Compound  System  Theory  Remark  Core-level C 1s binding-energy shift (relative to C bonded to 3 H and C in gaseous Hacac, 1.49 Å from its heavy neighbour, after adding the adsorbate-free surface's work function) [eV]  Initial-state part of the C 1s shift (relative to C bonded to 3 H and C in gaseous Hacac, 1.49 Å from its heavy neighbour, after adding the adsorbate-free surface's work function) [eV]  Final-state (screening) part of the C 1s shift (relative to C bonded to 3 H and C in gaseous Hacac, 1.49 Å from its heavy neighbour, after adding the adsorbate-free surface's work function) [eV]
bare Pt(111) surface  C atom (bonded to 3 H and C; C-C 1.49 Å) of intact adsorbed acetylacetone (enol), coverage 0.94 per nm²  r2SCAN ΔSCF on r2SCAN+rVV10 geometries  not checked against measurements  -0.90  1.26  -2.16